Simulation summary

* B₄PtRh₄Sr₂ (Fmmm): r²SCAN G 89 GPa, tensile modulus 227 GPa
* PbMnO(BO3) (Pnma): r2SCAN+U G 32 GPa, tensile modulus 81 GPa
* Cd₂HgTe₃ (Cc): r2SCAN+rVV10 G 13 GPa, tensile modulus 37 GPa
* O₁₅Pt₂V₈ (C2/c): r²SCAN G 71 GPa, tensile modulus 190 GPa
* c-titanium disulfide: r²SCAN G 34 GPa, tensile modulus 85 GPa
* LiRu₂W (Fm3̄m): r²SCAN G 92 GPa, tensile modulus 245 GPa
* Ir₂Ni₃ (R3̄m): r²SCAN G 138 GPa, tensile modulus 352 GPa
* In₂S₄Te (I4/m): r²SCAN G 16 GPa, tensile modulus 38 GPa
* GaHfPt (P6̄2c): r²SCAN G 88 GPa, tensile modulus 226 GPa
* chalcopyrite zinc silicon arsenide: r2SCAN+rVV10 G 49 GPa, tensile modulus 121 GPa
* CaO₄Ru (Pbcn): r²SCAN G 22 GPa, tensile modulus 61 GPa
* schafarzikite-type NiO₄Sb₂: r2SCAN+U G 22 GPa, tensile modulus 59 GPa
* Gd4Te7 (P-4m2): r²SCAN G 29 GPa, tensile modulus 74 GPa
* Ca4Se3Cl2 (R-3m): r2SCAN+rVV10 G 22 GPa, tensile modulus 54 GPa
* MoWZr (Imma): r²SCAN G 76 GPa, tensile modulus 204 GPa
* LiO₃Sc₂ (Cmmm): r²SCAN G 119 GPa, tensile modulus 292 GPa
* BrCs₃O (Pm3̄m): r²SCAN G 9 GPa, tensile modulus 23 GPa
* Hg₅Se₄Te (P3m1): r2SCAN+rVV10 G 12 GPa, tensile modulus 32.9 GPa
* Fe₃Zn₄ (P6₃/m): r²SCAN G 55 GPa, tensile modulus 144 GPa
* HO₃RbTe (P1̄): r²SCAN G 7 GPa, tensile modulus 18 GPa
* Rb3MnO3 (P21/c): r2SCAN+U G 16 GPa, tensile modulus 43 GPa
* AgBi₃Hf₅ (P6₃/mcm): r²SCAN G 52 GPa, tensile modulus 136 GPa
* Au₆Ga₃Sr₂ (R3̄c): r²SCAN G 27 GPa, tensile modulus 73 GPa
* KSb2Se4 (P-1): r²SCAN G 8 GPa, tensile modulus 21 GPa
* Al₂Bi₅O₁₂ (C2/m): r²SCAN G 50 GPa, tensile modulus 132 GPa
* AlO₆Ru₂ (P4₂/mnm): r²SCAN G 117 GPa, tensile modulus 305 GPa
* Ta2C (Pbcn): r²SCAN G 146 GPa, tensile modulus 373 GPa
* Nb₄Si₅V₂ (Ibam): r²SCAN G 130 GPa, tensile modulus 323 GPa
* Ni2GeO4 (Fd-3m): r2SCAN+U G 91 GPa, tensile modulus 239 GPa
* Co₅Mn (Cmmm): r²SCAN G 107 GPa, tensile modulus 269 GPa
* Y2W2O7 (C2/m): r2SCAN+U G 96 GPa, tensile modulus 246 GPa
* AsS₄Th₅ (Immm): r²SCAN G 41.4 GPa, tensile modulus 111 GPa